Calculated properties

compound & case & theory & remark & ⁷¹Ga quadrupole coupling C_Q (eQV_zz/h) [MHz] & electric field gradient asymmetry parameter \\
\hline
a-InGaZnO$_4$ (cooling rate 270 K/ps) & Ga atom (with a share of the trapped electrons; neighbours O at 1.86, 1.91 and 2.17 Å; nearest metal Ga at 2.53 Å; 2.53 Å from the defect) at interstitial H (charge -1; as a hydroxyl; nearest metals Zn at 2.4 Å, Zn at 2.5 Å, Ga at 2.5 Å, Zn at 2.9 Å and Zn at 3.1 Å) & HSE06 on r2SCAN geometries & such values missed their lab check; a learned potential made the glass; metals trap two of the electrons, and in HSE06 such forms are almost never as stable as charge +1 & 37.9 & 0.84 \\